Relaxed structures from a DFT study of a Ga vacancy near the interface of pseudomorphic Al0.5Ga0.5N on GaN(0001)

They can include metastable forms and reference structures, such as a clean host or a free molecule. Learned potentials proposed many of the starting structures, and made any amorphous part.

A periodic cell (Al40Ga119N160, charge +1, net moment 4 μB), relaxed in HSE06:
319
Lattice="12.7344 0 0 0 11.0283 0 0 0 25.6158" pbc="T T T"
N 3.18 1.588 0.596
N 1.373 4.72 0.595
N 4.993 4.724 0.641
N 6.376 1.835 0.721
N 9.548 1.838 0.676
N 12.728 1.837 0.72
N 7.965 4.594 0.676
N 11.136 4.597 0.719
N 3.183 7.365 0.721
N 6.371 7.36 0.676
N 9.552 7.352 0.722
N 12.725 7.358 0.675
N 1.585 10.104 0.72
N 4.779 10.102 0.676
N 7.964 10.111 0.72
N 11.135 10.108 0.676
Ga 7.976 0.915 1.347
Ga 11.126 0.91 1.333
Ga 9.546 3.668 1.334
Ga 7.957 6.43 1.333
Ga 11.143 6.436 1.345
Ga 3.187 9.208 1.347
Ga 6.375 9.192 1.334
Ga 9.555 9.189 1.345
Ga 12.715 9.19 1.333
Ga 1.546 0.902 1.37
Ga 4.82 0.896 1.358
Ga 6.418 3.646 1.371
Ga 12.695 3.649 1.37
Ga 1.589 6.487 1.357
Ga 4.775 6.497 1.371
N 1.585 0.917 3.309
N 4.781 0.914 3.302
N 7.96 0.922 3.303
N 11.141 0.92 3.294
N 6.377 3.673 3.31
N 9.549 3.673 3.293
N 12.729 3.674 3.309
N 1.589 6.444 3.301
N 4.777 6.447 3.31
N 7.957 6.431 3.294
N 11.144 6.434 3.301
N 3.185 9.194 3.303
N 6.369 9.192 3.294
N 9.552 9.192 3.301
N 12.728 9.192 3.293
N 3.185 3.679 3.57
Ga 9.552 1.838 3.942
Ga 7.972 4.6 3.945
Ga 11.13 4.599 3.942
Ga 6.38 7.362 3.945
Ga 9.549 7.354 3.935
Ga 12.722 7.362 3.945
Ga 1.585 10.099 3.943
Ga 4.781 10.099 3.946
Ga 7.962 10.111 3.938
Ga 11.139 10.112 3.941
Ga 3.185 1.78 3.959
Ga 6.373 1.834 3.953
Ga 12.726 1.835 3.953
Ga 1.54 4.628 3.959
Ga 4.829 4.628 3.957
Ga 3.182 7.359 3.953
N 3.183 1.829 5.908
N 6.367 1.838 5.901
N 9.55 1.839 5.895
N 12.733 1.838 5.9
N 1.583 4.601 5.908
N 4.783 4.601 5.907
N 7.96 4.596 5.896
N 11.14 4.596 5.894
N 3.182 7.354 5.901
N 6.368 7.354 5.896
N 9.55 7.353 5.891
N 12.732 7.354 5.896
N 1.589 10.108 5.895
N 4.776 10.109 5.897
N 7.959 10.11 5.893
N 11.141 10.111 5.894
Ga 1.585 0.915 6.544
Ga 4.781 0.915 6.545
Ga 7.961 0.918 6.538
Ga 11.139 0.918 6.537
Ga 3.183 3.678 6.534
Ga 6.374 3.675 6.544
Ga 9.55 3.676 6.537
Ga 12.726 3.675 6.544
Ga 1.589 6.442 6.544
Ga 4.777 6.442 6.544
Ga 7.96 6.435 6.536
Ga 11.139 6.434 6.535
Ga 3.182 9.194 6.54
Ga 6.37 9.192 6.537
Ga 9.55 9.19 6.533
Ga 12.73 9.192 6.537
N 1.589 0.919 8.494
N 4.775 0.919 8.492
N 7.958 0.919 8.491
N 11.141 0.919 8.488
N 3.183 3.677 8.485
N 6.367 3.676 8.494
N 9.55 3.677 8.488
N 12.732 3.676 8.494
N 1.59 6.435 8.492
N 4.774 6.435 8.494
N 7.958 6.434 8.487
N 11.141 6.433 8.489
N 3.182 9.192 8.492
N 6.366 9.191 8.488
N 9.549 9.19 8.488
N 12.733 9.191 8.488
Ga 3.183 1.839 9.127
Ga 6.366 1.837 9.131
Ga 9.55 1.839 9.127
Ga 12.73 1.837 9.131
Ga 1.591 4.596 9.126
Ga 4.773 4.595 9.129
Ga 7.96 4.597 9.127
Ga 11.139 4.596 9.13
Ga 3.181 7.353 9.132
Ga 6.369 7.354 9.127
Ga 9.548 7.353 9.127
Ga 12.732 7.354 9.127
Ga 1.588 10.108 9.131
Ga 4.776 10.109 9.129
Ga 7.957 10.109 9.128
Ga 11.141 10.11 9.126
N 3.184 1.84 11.079
N 6.363 1.837 11.085
N 9.551 1.84 11.079
N 12.73 1.837 11.085
N 1.593 4.596 11.078
N 4.771 4.594 11.084
N 7.96 4.597 11.079
N 11.138 4.594 11.085
N 0 7.354 11.079
N 3.179 7.351 11.086
N 6.368 7.354 11.079
N 9.547 7.351 11.083
N 1.587 10.108 11.086
N 4.776 10.111 11.08
N 7.955 10.108 11.084
N 11.143 10.111 11.078
Ga 1.592 0.921 11.713
Ga 4.771 0.918 11.724
Ga 7.959 0.92 11.713
Ga 11.138 0.918 11.724
Ga 0 3.678 11.713
Ga 3.179 3.675 11.724
Ga 6.367 3.678 11.713
Ga 9.547 3.675 11.724
Ga 1.587 6.432 11.724
Ga 4.776 6.434 11.713
Ga 7.955 6.432 11.724
Ga 11.142 6.435 11.713
Ga 3.184 9.192 11.714
Ga 6.364 9.189 11.724
Ga 9.551 9.191 11.712
Ga 12.73 9.189 11.724
N 1.621 0.937 13.665
N 4.743 0.902 13.689
N 7.987 0.937 13.665
N 11.111 0.902 13.688
N 0.029 3.694 13.665
N 3.151 3.659 13.689
N 6.396 3.694 13.665
N 9.519 3.659 13.688
N 1.56 6.416 13.688
N 7.927 6.416 13.688
N 4.804 6.451 13.665
N 11.171 6.451 13.665
N 3.212 9.208 13.666
N 6.335 9.173 13.688
N 9.579 9.208 13.663
N 12.702 9.173 13.688
Ga 0 1.84 14.282
Al 3.181 1.838 14.269
Ga 6.368 1.84 14.282
Al 9.548 1.838 14.268
Al 1.589 4.595 14.269
Ga 4.776 4.597 14.282
Al 7.956 4.595 14.268
Ga 11.143 4.597 14.282
Ga 3.184 7.354 14.282
Al 6.364 7.352 14.268
Ga 9.551 7.354 14.281
Al 12.731 7.352 14.268
Ga 1.592 10.111 14.282
Al 4.773 10.109 14.268
Ga 7.96 10.111 14.281
Al 11.139 10.109 14.268
N 3.149 1.82 16.166
N 9.516 1.819 16.163
N 0.027 1.855 16.24
N 6.394 1.855 16.24
N 1.558 4.577 16.166
N 4.802 4.612 16.241
N 7.925 4.577 16.164
N 11.169 4.612 16.239
N 6.333 7.333 16.164
N 12.7 7.334 16.164
N 3.21 7.369 16.24
N 9.577 7.369 16.238
N 1.618 10.126 16.239
N 4.742 10.091 16.164
N 7.986 10.126 16.238
N 11.108 10.09 16.163
Al 1.595 0.922 16.8
Ga 4.764 0.914 16.804
Al 7.963 0.922 16.799
Ga 11.13 0.913 16.802
Al 0.003 3.68 16.8
Ga 3.172 3.671 16.805
Al 6.371 3.68 16.8
Ga 9.54 3.671 16.803
Ga 1.58 6.428 16.804
Al 4.779 6.437 16.8
Ga 7.948 6.428 16.803
Al 11.145 6.437 16.799
Al 3.187 9.194 16.798
Ga 6.357 9.185 16.803
Al 9.554 9.193 16.8
Ga 12.722 9.185 16.802
N 1.624 0.939 18.697
N 7.992 0.938 18.694
N 0.031 3.697 18.697
N 6.399 3.697 18.697
N 4.808 6.453 18.697
N 11.173 6.454 18.694
N 3.216 9.211 18.693
N 9.582 9.21 18.696
N 4.742 0.901 18.766
N 11.107 0.9 18.763
N 3.15 3.658 18.769
N 9.517 3.657 18.763
N 1.557 6.415 18.766
N 7.926 6.415 18.764
N 6.335 9.172 18.763
N 12.7 9.173 18.763
Ga 0.003 1.841 19.322
Al 3.176 1.834 19.327
Ga 6.376 1.842 19.323
Al 9.543 1.835 19.327
Al 1.583 4.593 19.327
Ga 4.783 4.601 19.326
Al 7.953 4.593 19.326
Ga 11.146 4.601 19.325
Ga 3.19 7.359 19.323
Al 6.362 7.35 19.326
Ga 9.556 7.357 19.329
Al 12.724 7.35 19.325
Ga 1.597 10.112 19.324
Al 4.769 10.104 19.325
Ga 7.966 10.114 19.328
Al 11.134 10.106 19.328
N 3.147 1.818 21.229
N 9.514 1.818 21.223
N 1.554 4.576 21.229
N 7.924 4.576 21.221
N 6.333 7.333 21.222
N 12.693 7.334 21.22
N 4.74 10.086 21.22
N 11.104 10.089 21.224
N 0.024 1.854 21.285
N 6.4 1.854 21.287
N 4.804 4.613 21.298
N 11.168 4.614 21.289
N 3.212 7.374 21.287
N 9.579 7.37 21.294
N 1.619 10.124 21.289
N 7.988 10.127 21.293
Al 1.586 0.917 21.843
Ga 4.773 0.908 21.84
Ga 3.172 3.671 21.838
Al 6.377 3.676 21.847
Al 12.728 3.675 21.843
Ga 1.579 6.439 21.84
Al 4.779 6.444 21.847
Al 7.965 0.921 21.856
Ga 11.128 0.912 21.853
Ga 9.539 3.67 21.853
Ga 7.948 6.428 21.855
Al 11.144 6.436 21.856
Al 3.187 9.196 21.855
Ga 6.358 9.184 21.854
Al 9.553 9.192 21.858
Ga 12.72 9.185 21.853
N 1.614 0.936 23.739
N 0.025 3.69 23.739
N 6.405 3.691 23.745
N 4.805 6.462 23.745
N 4.749 0.897 23.802
N 7.993 0.938 23.756
N 11.106 0.899 23.818
N 3.147 3.657 23.838
N 9.514 3.655 23.817
N 1.557 6.424 23.802
N 7.922 6.412 23.82
N 11.176 6.452 23.757
N 3.216 9.215 23.757
N 6.333 9.171 23.818
N 9.584 9.209 23.757
N 12.697 9.171 23.817
Al 3.178 1.824 24.323
Al 1.576 4.6 24.323
Ga 4.782 4.601 24.327
Ga -0.001 1.84 24.372
Ga 6.374 1.839 24.373
Al 9.546 1.836 24.388
Al 7.955 4.592 24.386
Ga 11.143 4.597 24.375
Ga 3.186 7.36 24.373
Al 6.363 7.352 24.386
Ga 9.554 7.354 24.381
Al 12.727 7.352 24.385
Ga 1.591 10.112 24.375
Al 4.774 10.108 24.385
Ga 7.964 10.111 24.379
Al 11.135 10.107 24.388

A periodic cell (Al40Ga119N160, net moment 3 μB), relaxed in HSE06:
319
Lattice="12.7344 0 0 0 11.0283 0 0 0 25.6158" pbc="T T T"
N 3.18 1.612 0.61
N 1.393 4.709 0.61
N 6.377 1.834 0.725
N 9.548 1.837 0.681
N 12.728 1.836 0.724
N 7.963 4.591 0.683
N 11.138 4.593 0.727
N 4.971 4.711 0.656
N 3.183 7.367 0.725
N 6.368 7.359 0.683
N 9.552 7.35 0.728
N 12.728 7.358 0.682
N 1.584 10.108 0.727
N 4.78 10.107 0.683
N 7.964 10.11 0.726
N 11.136 10.108 0.681
Ga 11.129 0.912 1.341
Ga 9.546 3.67 1.343
Ga 7.952 6.428 1.34
Ga 6.369 9.191 1.343
Ga 12.72 9.189 1.343
Ga 1.559 0.917 1.382
Ga 4.806 0.911 1.369
Ga 7.972 0.917 1.355
Ga 6.399 3.65 1.381
Ga 12.715 3.653 1.381
Ga 11.147 6.433 1.353
Ga 1.596 6.468 1.368
Ga 4.768 6.479 1.381
Ga 3.187 9.209 1.355
Ga 9.555 9.189 1.353
N 1.586 0.917 3.317
N 4.78 0.914 3.308
N 7.961 0.921 3.308
N 11.139 0.918 3.299
N 6.377 3.674 3.316
N 9.549 3.676 3.301
N 12.729 3.675 3.316
N 1.588 6.442 3.308
N 4.777 6.446 3.316
N 7.956 6.432 3.299
N 11.143 6.434 3.307
N 3.185 9.194 3.308
N 6.367 9.191 3.301
N 9.552 9.191 3.306
N 12.729 9.19 3.3
N 3.184 3.678 3.386
Ga 6.367 1.838 3.949
Ga 9.551 1.84 3.943
Ga 12.732 1.838 3.949
Ga 3.184 1.864 3.914
Ga 1.613 4.585 3.914
Ga 4.755 4.585 3.911
Ga 7.961 4.597 3.946
Ga 11.141 4.596 3.943
Ga 3.182 7.354 3.949
Ga 6.37 7.354 3.946
Ga 9.549 7.352 3.937
Ga 12.732 7.354 3.945
Ga 1.59 10.108 3.943
Ga 4.776 10.109 3.946
Ga 7.958 10.11 3.939
Ga 11.142 10.111 3.942
N 3.183 1.828 5.898
N 6.367 1.838 5.902
N 9.55 1.839 5.899
N 12.732 1.838 5.902
N 1.582 4.602 5.898
N 4.785 4.602 5.896
N 7.961 4.596 5.9
N 11.139 4.596 5.899
N 3.182 7.354 5.902
N 6.37 7.355 5.9
N 9.55 7.353 5.895
N 12.731 7.355 5.9
N 1.589 10.107 5.899
N 4.776 10.107 5.901
N 7.959 10.111 5.897
N 11.141 10.111 5.898
Ga 1.594 0.92 6.53
Ga 4.771 0.92 6.53
Ga 7.958 0.919 6.533
Ga 11.142 0.92 6.533
Ga 0.001 3.68 6.529
Ga 3.184 3.678 6.502
Ga 6.364 3.68 6.53
Ga 9.55 3.677 6.533
Ga 1.589 6.431 6.529
Ga 4.776 6.431 6.529
Ga 7.959 6.434 6.532
Ga 11.14 6.434 6.531
Ga 3.182 9.191 6.534
Ga 6.367 9.191 6.533
Ga 9.549 9.191 6.53
Ga 12.733 9.191 6.532
N 1.589 0.919 8.491
N 4.775 0.919 8.489
N 7.958 0.919 8.492
N 11.14 0.919 8.49
N 3.183 3.677 8.476
N 6.367 3.676 8.491
N 9.55 3.676 8.489
N 12.731 3.676 8.491
N 1.59 6.435 8.489
N 4.774 6.435 8.491
N 7.958 6.434 8.489
N 11.14 6.434 8.491
N 3.182 9.192 8.492
N 6.367 9.191 8.489
N 9.549 9.19 8.49
N 12.732 9.191 8.489
Ga 3.183 1.843 9.113
Ga 6.364 1.838 9.122
Ga 9.55 1.839 9.121
Ga 12.732 1.838 9.122
Ga 1.594 4.595 9.113
Ga 4.77 4.594 9.116
Ga 7.958 4.596 9.12
Ga 11.141 4.595 9.123
Ga 0 7.353 9.12
Ga 3.181 7.352 9.122
Ga 6.366 7.353 9.12
Ga 9.548 7.352 9.123
Ga 1.589 10.11 9.123
Ga 4.775 10.111 9.121
Ga 7.957 10.109 9.123
Ga 11.142 10.11 9.121
N 3.184 1.84 11.074
N 6.363 1.837 11.083
N 9.551 1.84 11.078
N 12.73 1.837 11.083
N 1.593 4.596 11.074
N 4.771 4.594 11.08
N 7.96 4.597 11.078
N 11.138 4.594 11.084
N 0 7.354 11.078
N 3.179 7.351 11.083
N 6.368 7.354 11.078
N 9.546 7.351 11.084
N 1.587 10.108 11.084
N 4.776 10.111 11.078
N 7.955 10.108 11.084
N 11.143 10.111 11.078
Ga 1.592 0.921 11.706
Ga 4.77 0.919 11.717
Ga 7.959 0.92 11.708
Ga 11.139 0.918 11.719
Ga 0.001 3.678 11.706
Ga 3.179 3.675 11.716
Ga 6.366 3.678 11.706
Ga 9.547 3.675 11.719
Ga 1.588 6.431 11.716
Ga 4.775 6.433 11.706
Ga 7.955 6.432 11.719
Ga 11.143 6.434 11.708
Ga 3.184 9.191 11.707
Ga 6.363 9.189 11.719
Ga 9.551 9.192 11.708
Ga 12.73 9.189 11.718
N 1.621 0.937 13.662
N 4.743 0.902 13.686
N 7.987 0.937 13.663
N 11.111 0.902 13.687
N 0.029 3.694 13.662
N 3.151 3.659 13.685
N 6.396 3.694 13.662
N 9.519 3.659 13.687
N 1.56 6.416 13.686
N 7.927 6.416 13.687
N 4.804 6.451 13.662
N 11.171 6.451 13.663
N 3.212 9.208 13.663
N 6.335 9.173 13.686
N 9.579 9.208 13.663
N 12.702 9.173 13.686
Ga 0.001 1.84 14.278
Al 3.18 1.838 14.265
Ga 6.367 1.84 14.278
Al 9.548 1.838 14.265
Al 1.589 4.595 14.265
Ga 4.776 4.597 14.278
Al 7.956 4.595 14.265
Ga 11.143 4.597 14.278
Ga 3.184 7.353 14.277
Al 6.364 7.352 14.265
Ga 9.551 7.354 14.279
Al 12.732 7.352 14.265
Ga 1.592 10.111 14.277
Al 4.772 10.109 14.265
Ga 7.96 10.111 14.278
Al 11.139 10.109 14.265
N 3.149 1.82 16.162
N 9.516 1.819 16.161
N 0.027 1.855 16.237
N 6.394 1.855 16.237
N 1.558 4.577 16.162
N 4.802 4.612 16.237
N 7.925 4.577 16.162
N 11.169 4.612 16.237
N 6.333 7.334 16.162
N 12.7 7.334 16.162
N 3.21 7.369 16.237
N 9.577 7.369 16.237
N 1.618 10.126 16.236
N 4.742 10.091 16.161
N 7.986 10.126 16.237
N 11.108 10.09 16.162
Al 1.595 0.922 16.798
Ga 4.764 0.914 16.802
Al 7.963 0.922 16.799
Ga 11.131 0.913 16.802
Al 0.003 3.68 16.799
Ga 3.172 3.671 16.803
Al 6.371 3.68 16.799
Ga 9.54 3.671 16.803
Ga 1.581 6.428 16.803
Al 4.779 6.437 16.799
Ga 7.948 6.428 16.803
Al 11.145 6.437 16.799
Al 3.187 9.194 16.797
Ga 6.357 9.185 16.803
Al 9.554 9.193 16.8
Ga 12.723 9.185 16.802
N 1.624 0.939 18.694
N 7.992 0.938 18.693
N 0.031 3.697 18.694
N 6.4 3.697 18.694
N 4.808 6.454 18.694
N 11.174 6.454 18.693
N 3.216 9.211 18.691
N 9.583 9.21 18.695
N 4.742 0.901 18.763
N 11.108 0.9 18.762
N 3.15 3.658 18.765
N 9.517 3.657 18.762
N 1.558 6.416 18.763
N 7.926 6.415 18.763
N 6.334 9.172 18.762
N 12.7 9.172 18.762
Ga 0.004 1.842 19.326
Al 3.176 1.834 19.328
Ga 6.375 1.843 19.327
Al 9.543 1.835 19.331
Al 1.583 4.593 19.329
Ga 4.783 4.601 19.329
Al 7.953 4.593 19.33
Ga 11.147 4.601 19.329
Al 6.361 7.35 19.33
Ga 3.19 7.359 19.327
Ga 9.557 7.357 19.333
Al 12.725 7.35 19.329
Ga 1.598 10.113 19.329
Al 4.768 10.105 19.328
Ga 7.966 10.114 19.332
Al 11.134 10.106 19.331
N 3.147 1.818 21.224
N 9.514 1.818 21.224
N 1.554 4.576 21.224
N 7.923 4.576 21.223
N 6.332 7.333 21.223
N 12.694 7.333 21.221
N 4.739 10.087 21.221
N 11.105 10.089 21.225
N 0.025 1.854 21.286
N 6.399 1.855 21.288
N 4.804 4.614 21.294
N 11.169 4.614 21.291
N 3.213 7.374 21.288
N 9.579 7.369 21.296
N 1.62 10.125 21.29
N 7.988 10.127 21.294
Ga 4.77 0.91 21.85
Ga 3.172 3.671 21.847
Al 1.589 0.919 21.852
Al 7.964 0.921 21.863
Ga 11.129 0.913 21.861
Al 6.375 3.677 21.856
Ga 9.539 3.67 21.862
Al 12.732 3.676 21.852
Ga 1.58 6.436 21.85
Al 4.779 6.442 21.856
Ga 7.947 6.427 21.864
Al 11.145 6.436 21.864
Al 3.187 9.196 21.863
Ga 6.356 9.184 21.862
Al 9.554 9.192 21.864
Ga 12.721 9.185 21.862
N 1.618 0.94 23.744
N 0.029 3.691 23.744
N 6.402 3.692 23.749
N 4.805 6.459 23.749
N 4.746 0.9 23.806
N 7.993 0.939 23.759
N 11.106 0.899 23.821
N 3.148 3.657 23.825
N 9.515 3.656 23.821
N 1.559 6.421 23.806
N 7.921 6.412 23.824
N 11.177 6.452 23.761
N 3.217 9.216 23.76
N 6.331 9.171 23.821
N 9.584 9.209 23.76
N 12.698 9.171 23.821
Al 3.178 1.835 24.349
Al 1.585 4.595 24.35
Ga 0.003 1.841 24.386
Ga 6.372 1.841 24.386
Al 9.546 1.836 24.397
Ga 4.772 4.596 24.353
Al 7.952 4.591 24.398
Ga 11.147 4.596 24.39
Al 6.359 7.35 24.399
Ga 3.187 7.36 24.387
Ga 9.554 7.353 24.391
Al 12.73 7.35 24.398
Ga 1.593 10.116 24.39
Al 4.772 10.111 24.398
Ga 7.963 10.111 24.389
Al 11.136 10.106 24.398

A periodic cell (Al40Ga119N160, net moment 1 μB), relaxed in HSE06:
319
Lattice="12.7344 0 0 0 11.0283 0 0 0 25.6158" pbc="T T T"
N 3.18 1.602 0.601
N 4.983 4.717 0.647
N 6.376 1.833 0.725
N 9.543 1.838 0.681
N 12.722 1.843 0.725
N 1.521 4.635 0.662
N 7.959 4.592 0.682
N 11.13 4.591 0.732
N 3.176 7.369 0.726
N 6.366 7.36 0.682
N 9.549 7.352 0.728
N 12.725 7.367 0.687
N 1.581 10.113 0.726
N 4.775 10.105 0.682
N 7.962 10.11 0.725
N 11.133 10.114 0.682
Ga 7.974 0.916 1.348
Ga 11.132 0.922 1.333
Ga 0.048 3.7 1.335
Ga 9.554 3.673 1.334
Ga 1.588 6.387 1.321
Ga 7.953 6.43 1.332
Ga 11.155 6.43 1.34
Ga 3.175 9.201 1.346
Ga 6.368 9.191 1.334
Ga 9.557 9.19 1.346
Ga 12.718 9.184 1.332
Ga 1.546 0.921 1.363
Ga 4.81 0.903 1.357
Ga 6.407 3.647 1.37
Ga 4.758 6.488 1.363
N 1.583 0.92 3.31
N 4.78 0.915 3.305
N 7.957 0.922 3.307
N 11.136 0.921 3.299
N 6.375 3.674 3.313
N 9.544 3.674 3.299
N 12.724 3.677 3.308
N 1.584 6.447 3.3
N 4.775 6.448 3.309
N 7.953 6.433 3.297
N 11.14 6.436 3.304
N 3.182 9.197 3.307
N 6.366 9.193 3.297
N 9.549 9.193 3.305
N 12.725 9.196 3.298
N 3.187 3.678 3.575
Ga 3.18 1.784 3.95
Ga 6.37 1.836 3.95
Ga 9.55 1.84 3.938
Ga 12.724 1.847 3.938
Ga 1.542 4.628 3.93
Ga 4.823 4.629 3.947
Ga 7.97 4.6 3.941
Ga 11.135 4.596 3.928
Ga 3.17 7.356 3.938
Ga 6.374 7.362 3.939
Ga 9.55 7.353 3.929
Ga 12.727 7.36 3.93
Ga 1.581 10.103 3.935
Ga 4.776 10.1 3.941
Ga 7.959 10.111 3.935
Ga 11.138 10.114 3.936
N 3.182 1.829 5.907
N 6.365 1.839 5.902
N 9.548 1.84 5.897
N 12.73 1.839 5.898
N 1.582 4.602 5.902
N 4.783 4.603 5.906
N 7.958 4.597 5.897
N 11.137 4.597 5.892
N 3.181 7.356 5.897
N 6.366 7.356 5.896
N 9.547 7.354 5.891
N 12.73 7.356 5.894
N 1.588 10.11 5.895
N 4.774 10.11 5.897
N 7.956 10.112 5.894
N 11.139 10.112 5.896
Ga 1.582 0.917 6.535
Ga 4.777 0.917 6.538
Ga 7.959 0.919 6.532
Ga 11.139 0.92 6.53
Ga 3.179 3.68 6.522
Ga 6.371 3.677 6.538
Ga 9.55 3.678 6.53
Ga 12.726 3.678 6.53
Ga 1.586 6.44 6.53
Ga 4.773 6.443 6.535
Ga 7.958 6.436 6.529
Ga 11.139 6.435 6.525
Ga 3.179 9.193 6.531
Ga 6.367 9.193 6.531
Ga 9.548 9.191 6.527
Ga 12.729 9.192 6.528
N 1.588 0.92 8.491
N 4.774 0.92 8.491
N 7.956 0.92 8.49
N 11.139 0.921 8.486
N 3.182 3.678 8.481
N 6.365 3.677 8.493
N 9.548 3.678 8.486
N 12.73 3.677 8.489
N 1.589 6.436 8.487
N 4.773 6.436 8.492
N 7.956 6.435 8.486
N 11.139 6.435 8.486
N 3.18 9.193 8.489
N 6.365 9.192 8.487
N 9.547 9.191 8.487
N 12.731 9.192 8.486
Ga 3.182 1.841 9.119
Ga 6.365 1.838 9.126
Ga 9.55 1.84 9.12
Ga 12.729 1.839 9.123
Ga 1.59 4.597 9.117
Ga 4.771 4.596 9.122
Ga 7.959 4.598 9.121
Ga 11.138 4.597 9.122
Ga 3.179 7.354 9.124
Ga 6.367 7.355 9.121
Ga 9.548 7.353 9.121
Ga 12.731 7.355 9.119
Ga 1.587 10.109 9.123
Ga 4.774 10.11 9.122
Ga 7.956 10.109 9.123
Ga 11.14 10.111 9.119
N 3.183 1.841 11.075
N 6.363 1.838 11.083
N 9.55 1.84 11.076
N 12.729 1.838 11.082
N 1.592 4.597 11.074
N 4.77 4.595 11.081
N 7.959 4.598 11.077
N 11.137 4.595 11.081
N -0.001 7.354 11.075
N 3.179 7.352 11.082
N 6.367 7.354 11.076
N 9.546 7.352 11.08
N 1.587 10.109 11.082
N 4.775 10.111 11.077
N 7.954 10.109 11.082
N 11.142 10.112 11.075
Ga 1.591 0.921 11.707
Ga 4.77 0.919 11.719
Ga 7.959 0.921 11.709
Ga 11.138 0.918 11.719
Ga -0.001 3.679 11.707
Ga 3.179 3.676 11.718
Ga 6.367 3.679 11.708
Ga 9.546 3.676 11.719
Ga 1.586 6.433 11.718
Ga 4.775 6.435 11.708
Ga 7.955 6.433 11.72
Ga 11.142 6.435 11.707
Ga 3.183 9.192 11.709
Ga 6.363 9.19 11.72
Ga 9.55 9.192 11.708
Ga 12.729 9.19 11.719
N 1.62 0.938 13.661
N 4.743 0.902 13.685
N 7.988 0.937 13.662
N 11.11 0.902 13.684
N 0.029 3.695 13.66
N 3.151 3.659 13.684
N 6.396 3.695 13.661
N 9.519 3.659 13.685
N 1.559 6.416 13.684
N 7.927 6.417 13.685
N 4.804 6.452 13.661
N 11.171 6.452 13.66
N 3.212 9.209 13.661
N 6.335 9.173 13.685
N 9.579 9.209 13.661
N 12.702 9.173 13.684
Ga 0 1.84 14.279
Al 3.18 1.838 14.266
Ga 6.368 1.84 14.28
Al 9.548 1.838 14.266
Al 1.589 4.595 14.265
Ga 4.776 4.597 14.28
Al 7.956 4.595 14.266
Ga 11.143 4.598 14.279
Ga 3.184 7.354 14.279
Al 6.364 7.352 14.267
Ga 9.552 7.354 14.28
Al 12.731 7.352 14.265
Ga 1.592 10.112 14.279
Al 4.772 10.109 14.266
Ga 7.96 10.111 14.28
Al 11.139 10.109 14.266
N 3.15 1.82 16.161
N 9.517 1.82 16.161
N 0.027 1.855 16.235
N 6.395 1.855 16.237
N 1.558 4.577 16.16
N 4.803 4.612 16.236
N 7.926 4.577 16.161
N 11.17 4.612 16.235
N 6.334 7.334 16.161
N 12.7 7.334 16.16
N 3.211 7.369 16.235
N 9.578 7.369 16.236
N 1.619 10.126 16.235
N 4.742 10.091 16.161
N 7.987 10.126 16.236
N 11.108 10.091 16.161
Al 1.595 0.922 16.8
Ga 4.764 0.914 16.804
Al 7.964 0.922 16.8
Ga 11.132 0.913 16.805
Al 0.003 3.68 16.799
Ga 3.173 3.671 16.804
Al 6.372 3.68 16.8
Ga 9.541 3.671 16.805
Ga 1.581 6.428 16.804
Al 4.779 6.437 16.8
Ga 7.949 6.428 16.805
Al 11.146 6.437 16.801
Al 3.187 9.194 16.799
Ga 6.357 9.185 16.805
Al 9.555 9.193 16.802
Ga 12.723 9.185 16.805
N 1.624 0.938 18.693
N 7.993 0.938 18.693
N 0.032 3.696 18.691
N 6.401 3.697 18.694
N 4.809 6.454 18.694
N 11.175 6.453 18.694
N 3.216 9.21 18.691
N 9.584 9.209 18.695
N 4.743 0.9 18.762
N 11.109 0.9 18.762
N 3.151 3.658 18.762
N 9.519 3.658 18.762
N 1.558 6.416 18.76
N 7.927 6.415 18.763
N 6.335 9.172 18.762
N 12.701 9.171 18.762
Ga 0.005 1.844 19.33
Al 3.176 1.835 19.33
Ga 6.376 1.842 19.328
Al 9.545 1.835 19.333
Al 1.584 4.593 19.329
Ga 4.783 4.601 19.331
Al 7.954 4.592 19.332
Ga 11.15 4.6 19.334
Al 6.362 7.349 19.331
Al 12.727 7.348 19.333
Ga 3.189 7.358 19.331
Ga 9.559 7.356 19.336
Ga 1.598 10.112 19.331
Al 4.768 10.104 19.329
Ga 7.967 10.114 19.334
Al 11.136 10.106 19.333
N 3.147 1.817 21.222
N 9.515 1.818 21.224
N 1.555 4.576 21.218
N 7.926 4.576 21.223
N 6.334 7.333 21.223
N 12.698 7.331 21.223
N 4.74 10.086 21.221
N 11.107 10.088 21.225
N 0.027 1.856 21.286
N 6.4 1.855 21.287
N 4.806 4.614 21.292
N 11.173 4.613 21.293
N 3.212 7.372 21.288
N 9.581 7.369 21.296
N 1.62 10.124 21.289
N 7.989 10.126 21.295
Ga 4.769 0.91 21.848
Al 1.589 0.919 21.851
Al 7.966 0.922 21.863
Ga 11.132 0.913 21.863
Al 0.006 3.68 21.866
Ga 3.167 3.674 21.853
Al 6.375 3.678 21.855
Ga 9.543 3.671 21.865
Ga 1.581 6.426 21.866
Al 4.778 6.442 21.855
Ga 7.949 6.427 21.864
Al 11.149 6.434 21.868
Al 3.186 9.193 21.863
Ga 6.356 9.184 21.862
Al 9.556 9.192 21.866
Ga 12.723 9.181 21.864
N 1.616 0.938 23.742
N 6.404 3.692 23.748
N 4.806 6.46 23.748
N 4.747 0.898 23.805
N 7.993 0.938 23.759
N 11.106 0.898 23.821
N 0.037 3.692 23.752
N 3.151 3.655 23.815
N 9.517 3.656 23.822
N 1.563 6.416 23.813
N 7.922 6.412 23.824
N 11.179 6.451 23.762
N 3.216 9.216 23.759
N 6.332 9.171 23.822
N 9.584 9.208 23.761
N 12.698 9.169 23.822
Al 3.175 1.84 24.337
Ga 4.766 4.594 24.34
Ga 0.002 1.847 24.387
Ga 6.372 1.841 24.379
Al 9.547 1.837 24.395
Al 1.59 4.591 24.45
Al 7.954 4.591 24.394
Ga 11.159 4.594 24.398
Al 0.002 7.344 24.406
Al 6.359 7.349 24.394
Ga 3.181 7.356 24.386
Ga 9.559 7.351 24.39
Ga 1.591 10.116 24.385
Al 4.769 10.109 24.393
Ga 7.964 10.111 24.386
Al 11.138 10.107 24.398
